Computed values

Formula	Symmetry	Theory	Hyperbolic window width [eV]	⟨ε2^inter⟩ (800–2500 nm)
orthorhombic YAg4Si2	Cmmm, #65	r²SCAN	0.00	32